First-principles data

Calculations on an antimony substitutional on sulfur (Sb_S) (next to 2 Sn and 1 Zr) in monoclinic ZrTiSn2S8 (zirconium titanium tin sulfide) (P2/m) (1 of 16 replaced) with rVV10 yield a DOS near EF (about ±0.4 eV) of 0.253 states/eV per atom. With r2SCAN, we obtain for orthorhombic HfNbAg2Ge4 (hafnium niobium silver germanide) (Imma) an average distance between Nb and its 12 nearest neighbours of 2.972 angstrom. Calculations on hexagonal TiIrSi (titanium iridium silicide) (P-62m) with MS-PBEl yield a DOS near EF (about ±0.4 eV) of 0.592 states/eV per atom. With r2SCAN+rVV10, we obtain for a sheet of Pt3SSe2Te3 (Cm) (2 layers) a calculated E_gap of 0.00 eV. Calculations on orthorhombic Pb4O7Br (Imm2) (dopants on nearby sites) with SOGGA11 (remark: doubtful: it includes the strain energy of another functional's geometry) yield an E_int of the pair (< 0 for attraction) of 0.095 eV. With LDA, we obtain for monoclinic Sn2CdPbSeS3 (Cm) a formation energy of -0.64 eV per atom. Calculations on monoclinic CuAgAu2O4 (copper silver gold oxide) (P21/m) with PBEsol+DMFT yield a largest long-lived d-shell local moment in the paramagnetic state of 0.007 Bohr magnetons, a max. instantaneous d moment of 0.306 Bohr magnetons and a quasiparticle mass renormalisation of 1.000. With MEAM (force field), we obtain for Cr16CoNi (C2/m) an atomic volume of 11.8 Å^3/atom. Calculations on monoclinic Ag4SbAs3Se4 (Pm) with r2SCAN yield a calculated E_gap of 0.00 eV. Calculations on oP10-FeB4 with rev-vdW-DF2 yield a DOS near EF (about ±0.4 eV) of 0.358 states/eV per atom. Calculations on the (100) surface of BaIr2Sn2 (P4/nmm) (9.1 Å film) with TASK yield a vacuum work function of 3.16 eV. Calculations on a neutral tantalum vacancy (V_Ta) (12-fold site) in cubic intermetallic Ta7Ir (Pm-3) (32-atom supercell) with HSE06 yield a DOS near EF (about ±0.4 eV) of 0.611 states/eV per atom. With HSE06+D3, we obtain for As substituting for P in P2S3 (Pmn21) (1 in 16) a calculated max. energy gap near EF of 3.322 eV and a calculated ε(lowest unoccupied) − ε(highest occupied) of 3.322 eV. Calculations on a (100)-oriented orthorhombic AlInPAs surface (Pmn21) (8.2 Å thick film) with r2SCAN+rVV10 yield an EA of 3.97 eV. With PBEsol, we obtain for the neutral potassium self-interstitial (K_i) in trigonal K2NaRhH6 (potassium sodium rhodium hydride) (P-3m1) (relative to the pure elements, supercell of 30 atoms) a ΔEf of 1.32 eV. With HLE17, we obtain for a neutral Ba-on-In antisite (4-fold site) in BaAuIn3 (I4mm) (25-atom cell) a DOS near EF (about ±0.4 eV) of 0.441 states/eV per atom. With MS1, we obtain for a (11-20)-oriented rhombohedral SrBaSbI surface (R3m) (4.9 Å thick film) (remark: doubtful: it includes the strain energy of another functional's geometry) a surface energy σ of 0.42 J/m2. Calculations on chalcopyrite AgAlS2 (I-42d) with LDA yield a calculated max. energy gap near EF of 1.698 eV and a calculated ε(lowest unoccupied) − ε(highest occupied) of 1.698 eV. As measured, it has a band gap of 3.13 eV (chalcopyrite). Calculations on a (100)-oriented tetragonal TiSiO4 surface (P-421m) (8.7 Å thick film) with HSE12 yield a calculated E_gap of 4.44 eV. With PBEsol, we obtain for a slab cut parallel to the (100) plane of intermetallic PdCu8 (around 12 Å thick, {110} surface in the parent cubic setting) (remark: doubtful) a DOS near EF (about ±0.2 eV) of 0.341 states/eV per atom. With HSE06, we obtain for a two-dimensional crystal of CrOCl a calculated max. energy gap near EF of 3.401 eV, a calculated ε(lowest unoccupied) − ε(highest occupied) of 3.401 eV and a largest on-site spin moment of 2.911 Bohr magnetons. Calculations on HfRh6Ge3P (P-6m2) with PBEsol yield a DOS near EF (about ±0.4 eV) of 0.465 states/eV per atom. With PBEsol, we obtain for orthorhombic Cu3GeO4 (Pmn21) a formation energy of -0.83 eV per atom. With PET-MAD-S 1.6 (machine-learned potential), we obtain for CuCd2AlS4 (I-4) a Voigt–Reuss–Hill shear modulus of 23.65 GPa, a VRH Young's modulus of 63.76 GPa, a second-order elastic constant C11 of 89.69 GPa, a second-order elastic constant C12 of 61.41 GPa, a second-order elastic constant C13 of 60.79 GPa and a second-order elastic constant C33 of 83.68 GPa. With r2SCAN, we obtain for the (001) surface of CaNi4Si6 (I-42m) (4.2 Å film) (remark: doubtful) a DOS near EF (about ±0.2 eV) of 0.418 states/eV per atom. Calculations on a selenium substitutional on silicon (Se_Si) (site 3 of 3) in 6H-SiC (1 of 24 replaced) with MACE-MPA-0 (machine-learned potential) yield an energy of substitution of 4.66 eV. With HSE06, we obtain for In substituting for W in WB (C2/c) (1 in 14) a DOS near EF (about ±0.4 eV) of 0.298 states/eV per atom. With HISS, we obtain for rhombohedral Rb3K2CuP2 (rubidium potassium copper phosphide) (R-3m) an atomic volume of 31.0 Å^3/atom. With HSE12s, we obtain for cubic NpB12 (neptunium boride) (Fm-3m) a magnetization M of 0.24 μ_B/atom. Calculations on monoclinic ZrRb2Cl2I4 (C2/m) with sX-LDA (remark: doubtful) yield a harmonic average of the effective mass of holes over crystal directions of 1.266 m0. Calculations on a palladium substitutional on gold (Pd_Au) in tetragonal intermetallic Ca2PtAu (P4/mmm) (1 of 8 replaced) with PBEsol yield an energy of substitution of 0.18 eV. Calculations on Sr substituting for Lu in M'-LuTaO4 (P2/c) (1 in 4) with HSE06 yield a calculated max. energy gap near EF of 5.336 eV, a calculated ε(lowest unoccupied) − ε(highest occupied) of 0.000 eV, a net magnetic moment of the simulation cell (spin only) of 1 Bohr magnetons and a largest on-site spin moment of 0.118 Bohr magnetons.